DFT results

compound, symmetry, case, functional, modulus of rigidity [GPa], elastic modulus [GPa]
tetragonal VBeAl₂, P4/nmm, -, PBE, 92, 220
hexagonal LiYbSn, P6̄m2, no spin, r2SCAN, 30.6, 73.5
Ruddlesden-Popper Ba₂ZrO₄, -, -, r2SCAN, 59, 152
tetragonal MoCr₂Si₆, I4/mmm, no spin, PBE, 173, 402
rhombohedral EuTa₂W₂C₅, R3̄m, -, r2SCAN, 180, 445
defect chalcopyrite ZnGa₂S₄, -, -, r2SCAN, 32, 79
V7O3, C2/m, no spin, r2SCAN, 101, 266
ThCr2Si2-type BaCo₂As₂, -, -, r2SCAN, 42, 106